Simulation summary

| Formula | System | Functional | Remark | Result |
|---|---|---|---|---|
| CaMgSi2O6 with an amorphous structure | reaction Ca-O + H2 → Ca-H + H-O of one molecule with one Ca-O bond, at one 2.45 Å bond picked for a low product, with the attacked Ca bonded to 5 O, and the leaving O to 1 Si, 1 Mg and 1 Ca at angles of 98° and 137° to the bond | PBE0-D3(BJ) on r²SCAN+rVV10 geometries | the same calculation in r2SCAN+rVV10 missed its lab check on reaction energies; a learned potential made the glass; other bonds change too; the search is unsure in glasses with a metal | reaction energy relative to the gas-phase molecule and the pristine glass (negative = exothermic) 0.67 eV |
| NHNH(ads) → 2 NH(ads) on Rh(100) | - | r²SCAN+rVV10//rev-vdW-DF2 | not checked against measurements | ΔE of reaction with adsorbates at infinite separation -1.18 eV |
| bare anatase TiO2(001) | etch step COF2(g) → COF (on 1 O and 1 Ti) + F (on 1 Ti) (COF2 breaking its C-F bond), 1.28 nm² cell | ωB97M-V//r²SCAN+rVV10 | not checked against measurements; the surface is metastable, as it has a lower form | ΔE from the separated reactants to the product -2.98 eV |
| silicon-rich hydrogenated amorphous silicon nitride (SiN:H) with 13% H (modelled as Si52N56H16) | reaction Si-N + HBr → Si-Br + H-N of one molecule with one Si-N bond, at one 1.73 Å bond picked as typical, with the attacked Si bonded to 1 H and 3 N, and the leaving N to 1 H and 2 Si at angles of 107° and 149° to the bond | r²SCAN on r²SCAN+rVV10 geometries | the same calculation in r2SCAN+rVV10 missed its lab check on reaction energies; the glass is a bond-switching model; the molecule falls apart with no barrier; the attacked bond doesn't fully break | reaction energy relative to the gas-phase molecule and the pristine glass (negative = exothermic) 0.32 eV |